optB86b-vdW on r²SCAN geometries predicts that Be on Ti's site in TiTaN2 in I41/amd (an ordered alloy) (remark: not checked against measurements) has a solution energy (against bulk Be and bulk Ti) of 2.18 eV.